Computed values

Q: What does rev-vdW-DF2//r2SCAN+rVV10 give for MeCN adsorbed on hydroxylated α-Al2O3(0001), with 15.3 bridging OH per nm² (associative (non-dissociative) adsorption at 0.73 nm⁻²) (remark: not checked against measurements)?
A: The adsorption energy E_ads (negative = exothermic) is -0.46 eV.

Q: What does ωB97M-V//ωB97X-D3(BJ) give for gaseous AlBr3 (name: aluminium tribromide)?
A: The Br 4p contribution to the hole orbital after ionisation without geometry relaxation is 100 % and the √⟨r²⟩ of the orbital emptied upon vertical ionization is 2.5 angstrom.

Q: What does RPBE on r2SCAN+rVV10 geometries give for a wurtzite AlN(0001) thin film sandwiched between CoSi₂(110) electrodes under short-circuit conditions (8 cation layers thick, fluorite-structure CoSi₂ strained to match the film, single domain with abrupt interfaces) (remark: the same calculation in HSE06 missed its lab check)?
A: The electron Schottky barrier height with polarization pointing away from the interface is 1.42 eV, the n-type SBH (polarization into the interface) is 2.49 eV, the hole Schottky barrier height with polarization pointing away from the interface is 2.94 eV and the hole barrier height for polarization directed toward the interface is 1.88 eV.

Q: What does r2SCAN give for a Ga atom (bonded to 4 O; 3.42 Å from the defect) at interstitial H (charge +1; as a hydroxyl; nearest metals In at 2.5 Å, Zn at 2.5 Å, Zn at 2.7 Å, Zn at 2.7 Å and In at 2.7 Å) in non-crystalline InGaZnO₄ formed by cooling at 270 kelvin per picosecond (remark: such values missed their lab check; a learned potential made the glass)?
A: The ⁷¹Ga quadrupole coupling C_Q (eQV_zz/h) is 15.2 MHz and the quadrupolar asymmetry parameter ηQ is 0.60.

Q: What does r2SCAN+rVV10 give for a SrVO₃/t-PbZr₀.₅Ti₀.₅O₃ (P4mm)/SrVO₃ (001) junction with VO₂-terminated electrodes at zero bias (short circuit) (17 cation planes thick, ending in PbO, ordered alloy, cubic perovskite SrVO3 strained to fit the film, abrupt single-domain model, at the interface that the polarization points away from) (remark: not checked against measurements)?
A: The density of atomic contacts across the interface between film-side Pb and electrode-side Sr is 6.3 per nm², the shortest Pb(film)–Sr(electrode) distance is 3.91 angstrom and the average Pb–Sr contact length (Pb in the film, Sr in the electrode) is 3.91 angstrom.

Task: estimate the B3LYP-D4/C-PCM result for the second transition state in the aqueous oxidation of the Si-Si bond of SiF3-Si(SiH3)3 (a cluster model of silicon) by HO2⁻ (3 further explicit waters, etchant at 1 mol/L, multistep oxidation; at this point: 2 Si-O bonds form, Si-Si breaks, O-O breaks and 2 H transfers).
Answer: d(Si–Si) for the bond to the leaving group 2.468 angstrom and imaginary frequency (absolute value) 422 1/cm

Q: What does dielectric-dependent range-separated hybrid r2SCAN give for Se-substitutional Hf in freestanding ML 1T-HfSe₂ (remark: such values missed their lab check)?
A: The double donor level (1+/2+) above Ev is 0.94 eV, the double donor level (1+/2+) below Ec is 1.11 eV, the ε(+2/+1) vs. vacuum is -5.55 eV, the double acceptor level (2−/1−) above Ev is 2.10 eV, the double acceptor level (2−/1−) below Ec is -0.04 eV and the ε(-1/-2) vs. vacuum is -4.40 eV.

Q: What does rev-vdW-DF2 give for loss of H from the side group of cyclo[C(C(CH)(CH₃))CHCHC(CH₂)CHCH]* to the surface, giving cyclo[C(C(C)(CH₃))CHCHC(CH₂)CHCH]* + H*, on Ru(101̄1) (remark: not checked against measurements)?
A: The ΔEr (each adsorbed species calculated separately) is -0.33 eV.